RPBE//rev-vdW-DF2 predicts that an adlayer of EtCp on Mo(110) (1.12 nm² cell) (remark: not checked against measurements) has a mean reaction energy per adsorbate for forming the adlayer from CH$_{4}$(g) and H$_{2}$(g), at 0.9 nm⁻² of 6.90 eV, a mean reaction energy per adsorbate for forming the adlayer from CH$_{4}$(g) and H$_{2}$(g), at 1.8 nm⁻² of 7.25 eV, a mean reaction energy per adsorbate for forming the adlayer from CH$_{4}$(g) and H$_{2}$(g), at 2.7 nm⁻² of 7.32 eV and a mean reaction energy per adsorbate for forming the adlayer from CH$_{4}$(g) and H$_{2}$(g), at 3.6 nm⁻² of 7.83 eV.